When P63/mmc MgMoN2(10-10) on P63mc AlN(10-10) is calculated with r2SCAN+rVV10 with HSE06 band edges, the valence band lineup (MgMoN<sub>2</sub> measured from AlN) is 3.33 eV and the conduction band lineup (MgMoN<sub>2</sub> measured from AlN) is -1.03 eV.

We ran r2SCAN+rVV10 with HSE06 band edges on the CoCr<sub>2</sub>O<sub>4</sub>(100) [Fd-3m]/CaHI(001) [P4/nmm] interface and found that its valence band lineup (CoCr<sub>2</sub>O<sub>4</sub> measured from CaHI) is -0.400 eV and its conduction band lineup (CoCr<sub>2</sub>O<sub>4</sub> measured from CaHI) is -0.461 eV.